When BeZn3SeTe3 (space group Cm) is calculated with HISS, the bulk modulus is 57 GPa.